Simulation summary

Task: estimate the GAM result for CuHg2GaTeS3 in P1.
Answer: mixing enthalpy with respect to I-4 CuHg2GaTe4 and I-4 CuHg2GaS4 21.52 meV atom⁻¹